formula  space group  theory  result
Ca2MnO2(OH)3  #2  r2SCAN+U+rVV10  ΔHf -2.2 eV per atom
Cs2AuSn  #121  HSE  calculated E_gap 1.0 eV
CuHgInI6  C2  r2SCAN+rVV10  ρ 4.69 g/cm3; cohesive energy (E_coh) 2.18 eV per atom
Li6NbPS8  #111  r²SCAN  net spin moment 0.0 Bohr magnetons per atom
Ba3Ta6Si4O26  #189  r²SCAN  calculated E_gap 3.6 eV
CaCd2As2  #164  HSE  calculated smallest direct band-gap energy Eg,dir 1.02 eV
Cs2LiCoCl6  Pnnm  HSE  calculated E_gap 3.5 eV
MnNbWO6  #102  r2SCAN+U  ΔHf -2.5 eV per atom
Co2CrAl  #225  r2SCAN+rVV10  cell volume per atom 11 Å³ per atom
W2Si  #140  r²SCAN  cell volume per atom 14 Å³ per atom
RbLi2YF6  #12  r²SCAN  shear modulus G 28 GPa; modulus of elasticity 70 GPa
Ruddlesden-Popper Ba2ZrO4  #139  HSE  ΔHf -3.2 eV per atom
CsGaCl4  I-4  DD-r2SCANH with spin-orbit coupling  bandgap difference (lowest direct − fundamental, DD-r2SCANH) 0.00 eV
cubic perovskite rubidium nickel fluoride  -  r2SCAN+U fit to orders, Monte Carlo  Néel temperature from energy mapping 169 K
RbPbCl3  P4/mbm  r2SCAN+rVV10  cell volume per atom 29 Å³ per atom
Li3Ga  #225  GGA-PBE  cell volume per atom 16 Å³ per atom